DFT results

| Formula | Symmetry | Case | Functional | Remark | Result |
|---|---|---|---|---|---|
| In₃NSb₂ | I4̄m2, no. 119 | - | r2SCAN | - | volume 27.3 Å^3/atom |
| LaSrAsS | R3m, no. 160 | - | MACE-MPA-0 (machine-learned potential) | - | formation energy from the elements -1.79 eV atom⁻¹ |
| TaHf₂N | Cmmm, no. 65 | on the lattice of Hf2ZrN | HSE06 | - | calculated bandgap 0.00 eV |
| ZnHg₃La₄ | P4/mmm, no. 123 | at 8 GPa | PET-OMat-S (machine-learned potential) | without LO-TO splitting | highest Γ-point phonon frequency 141 1/cm |
| V3C2Si | P63/mmc | - | r2SCAN+SOC | - | formation energy from the elements -0.60 eV atom⁻¹ |
| Hf2ZrSe6 | R-3 | - | MS-B86bl | doubtful: it includes the strain energy of another functional's geometry | formation energy from the elements -1.32 eV atom⁻¹ |
| CdLi₂SiSeSTe₂ | Cm, no. 8 | - | TASK | doubtful | hole effective mass (harmonic mean over directions) 0.716 mₑ |
| Sn₄PbMgSe₆ | P2/m, no. 10 | +3.6% shear strain between [001] and [010] | r2SCAN | without LO-TO splitting | highest Γ-point phonon frequency 204 1/cm |
| zinc-blende BeS | F-43m | -1.5% biaxial strain in the (001) plane | r2SCAN | - | calculated Eg^dir 6.184 eV |
| LiKO | P4/nmm, no. 129 | - | revPBE0 | - | calculated Eg^dir 5.435 eV |
| Al₆Ga₂Fe | P6̄2m, no. 189 | - | AM05 | - | net magnetization 0.04 μB/atom |
| elemental rhodium (Rh) | - | - | mBEEF | - | electronic DOS in a window of about ±0.4 eV centered on the Fermi energy 1.234 states/eV per atom |
| scandium orthovanadate (ScVO₄) | Cmcm, no. 63 | - | r2SCAN+rVV10 | - | electron band mass 1.14 mₑ |
| SnTiSe₂Te₂ | C2/m, no. 12 | - | PET-MAD-S 1.6 (machine-learned potential) | doubtful: it relaxed to a cell whose proportions differ from the given one's by over 8% | formation energy from the elements -0.65 eV atom⁻¹ |
| ScNbFe4 | F-43m | - | r2SCAN | - | electronic DOS in a window of about ±0.2 eV centered on the Fermi energy 0.653 states/eV per atom; spin polarisation of the electronic states near the Fermi level 11.70 %; largest atomic spin magnetic moment 2.473 Bohr magnetons |
| BaAu3 | R-3m | - | PBEsol | - | volume 25.4 Å^3/atom |